DFT results

Within HISS, interstitial oxygen in low-density amorphous InGaZnO<sub>4</sub> (5.53 g/cm³) (site whose relaxed q = 0 state is a peroxy group, bonds in Å: first O to Ga 1.87 and Zn 1.95, second O to Zn 1.96 and 2.19) (remark: a learned potential made the glass; not checked against measurements, and a related check on crystals missed; one site in one model; includes a lasting rearrangement of the glass) is found to have a transition level (-2/0) below E<sub>c</sub> of 1.99 eV and a transition level (-2/0) above E<sub>v</sub> of 1.57 eV. Within HSE06, a copper interstitial defect in ζ-niobium pentoxide (remark: a lower state may be missing; a less sure level; may be too deep; less sure for a partly filled d or f shell; the host's gap is unsure; this method missed its lab check) is found to have a donor level (0/+1) below E<sub>c</sub> of 0.04 eV. Within HISS, interstitial H in amorphous In-Sn-Zn oxide (In:Sn:Zn = 1:1:1) (150-atom sample no. 1) (remark: a learned potential made the glass; not checked against measurements) is found to have an E<sub>c</sub> − E(+1/-1) between the ground-state sites of the two charge states (q = -1: hydride only) of -0.95 eV and an energy separation E<sub>C</sub> − E<sub>T</sub> for the +1/-1 transition between the lowest-energy sites of the two charge states of -0.75 eV. Within DD-PBE0, H interstitial in amorphous In-Ga-Mg-O (In:Ga:Mg = 1:1:1) (average over samples) (remark: a learned potential made the glass; not checked against measurements) is found to have an E<sub>c</sub> − E(+1/-1) between the ground-state sites of the two charge states (q = -1: hydride only) of -0.12 eV and an energy separation E<sub>C</sub> − E<sub>T</sub> for the +1/-1 transition between the lowest-energy sites of the two charge states of 0.27 eV. Within r2SCAN, interstitial H in amorphous In2O3 (in cells of 150 atoms) (model 5 (150 atoms/cell)) (remark: a learned potential made the glass; not checked against measurements; the RPA puts such levels lower in energy) is found to have an E<sub>c</sub> − E(+1/-1) between the ground-state sites of the two charge states (q = -1: hydride only) of -1.68 eV. Within DD-PBE0, O interstitial in amorphous In-Zn-O (In:Zn = 1:2) (at a site where it rests at charge 0 as a peroxide ion, with O bonded to Zn at 1.97 Å, Zn at 2.08 Å, and O bonded to In at 2.13 Å, In at 2.23 Å, Zn at 2.42 Å) (remark: a learned potential made the glass; not checked against measurements, and a related check on crystals missed; one site in one model; includes a lasting rearrangement of the glass) is found to have a transition level (-2/0) below E<sub>c</sub> of 0.87 eV. Within DD-PBE0, self-trapped holes (a peroxide at charge +2) in amorphous In-Ga oxide (In:Ga = 1:5) (on atoms within a few Å of an O site at the top of the valence band, originally bonded to Ga at 1.85 Å, Ga at 1.90 Å, In at 2.23 Å) (remark: a learned potential made the glass; not checked against measurements, and a related check on crystals missed; a single hole may be bound too weakly; one site in one model) is found to have a double donor level (+1/+2) below E<sub>c</sub> of 2.46 eV, a donor level (0/+1) below E<sub>c</sub> of 3.12 eV, a double donor level (+1/+2) above E<sub>v</sub> of 1.99 eV and a donor level (0/+1) above E<sub>v</sub> of 1.33 eV. O interstitial in amorphous In-Ga-O (In:Ga = 3:1) (site whose q = 0 relaxed structure is a peroxide, cation distances 2.04 Å (Ga) and 2.14 Å (In) for one O, 2.16, 2.32 and 2.40 Å (all In) for the other) was studied in r2SCAN (remark: a learned potential made the glass; not checked against measurements, and a related check on crystals missed; the RPA puts such levels lower in energy; one site in one model; includes a lasting rearrangement of the glass), where its transition level (-2/0) below E<sub>c</sub> equals 0.46 eV. the F dopant at the O site of amorphous In-Ga-O with cation ratio In:Ga = 1:1 (at an O site with original bond lengths of 1.88 and 1.90 Å (Ga–O) and 2.18 Å (In–O)) was studied in DD-PBE0 (remark: a learned potential made the glass; not checked against measurements; one site in one model; one of its charges may have a lower form; a lower form exists; may include the glass's own relaxation; it settled at another place or with other bonds), where its transition level (-1/+1) below E<sub>c</sub> equals -0.58 eV. Substitutional tantalum on the silicon site in ordered Ge<sub>0.25</sub>Si<sub>0.75</sub> [P-4m2] (ordered alloy, 2g site coordinated by 2 Si and 2 Ge, mean distance 2.38 Å) was studied in DD-RSH-CAM (remark: spin-orbit coupling matters here, and is left out; less sure for a partly filled d or f shell; a charge may not be stable; this method missed its lab check), where its acceptor level (-1/0) below E<sub>c</sub> equals 0.23 eV. an interstitial O<sub>2</sub> molecule in a-GaZnO with Ga:Zn = 2:1 (void-adjacent site whose q = 0 configuration is triplet O<sub>2</sub> with neither O metal-bound) was studied in HSE06 (relaxed in HSE06) (remark: a learned potential made the glass; not checked against measurements, and a related check on crystals missed; one site in one model), where its acceptor level (-1/0) below E<sub>c</sub> equals 0.43 eV and its double acceptor level (-2/-1) below E<sub>c</sub> equals 0.93 eV. O interstitial in amorphous In-Ga-Zn-O (In:Ga:Zn = 3:1:2) (site whose relaxed q = 0 state is a peroxy group, bonds in Å: first O to Ga 1.86 and In 2.27, second O to Zn 2.02 and In 2.32) was studied in HSE06 (relaxed in HSE06) (remark: a learned potential made the glass; not checked against measurements, and a related check on crystals missed; the RPA puts such levels lower in energy; one site in one model), where its transition level (-2/0) below E<sub>c</sub> equals 0.61 eV. H interstitial in amorphous In-Sc-O (In:Sc = 5:1) (site average) was studied in r2SCAN (remark: a learned potential made the glass; not checked against measurements; the RPA puts such levels lower in energy; some of its traps are shallow in r2SCAN, and may ionise in a larger cell), where its transition level (-1/+1) below E<sub>c</sub> equals -0.91 eV and its (+1/-1) charge transition level below the conduction band minimum, after any downhill hop in each charge state equals -0.92 eV. fluorine substituting for oxygen in amorphous indium gallium zinc oxide (In:Ga:Zn = 3:2:1) (nearest neighbors of the original O atom: Ga (1.87 Å), Zn (2.04 Å), Zn (2.09 Å), In (2.10 Å)) was studied in HSE06 (relaxed in HSE06) (remark: a learned potential made the glass; not checked against measurements; one site in one model; one of its charges may have a lower form; includes a lasting rearrangement of the glass), where its transition level (-1/+1) below E<sub>c</sub> equals -1.07 eV. H interstitial in amorphous In-W-Zn-O (In:W:Zn = 3:1:2) (model 6 (155 atoms/cell)) was studied in HSE06 (relaxed in HSE06) (remark: a learned potential made the glass; not checked against measurements; the RPA puts such levels lower in energy; corrected for the glass's own relaxation), where its E<sub>c</sub> − E(+1/-1) between the ground-state sites of the two charge states (q = -1: hydride only) equals -0.12 eV and its energy separation E<sub>C</sub> − E<sub>T</sub> for the +1/-1 transition between the lowest-energy sites of the two charge states equals 0.33 eV. Within HSE06, O interstitial in amorphous In-Ga-Zn-O (In:Ga:Zn = 2:1:2) (site whose relaxed q = 0 state is a peroxy group, bonds in Å: first O to Zn 1.95 and In 2.14, second O to In 2.17 and 2.34) (remark: a learned potential made the glass; not checked against measurements, and a related check on crystals missed; the RPA puts such levels lower in energy; one site in one model) is found to have a transition level (-2/0) below E<sub>c</sub> of 0.64 eV.